First-principles data

According to r²SCAN+rVV10, the ligand transfer F* + AlCl2(CH3) → Cl* + AlFCl(CH3), which hands Cl to a top Al atom (originally bonded to 6 F) on alpha-AlF3 (01-12), 6-fold coordinated site (surface area of 1.92 nm² per cell) has a length of the new Cl-Al bond in the product of 2.14 Å.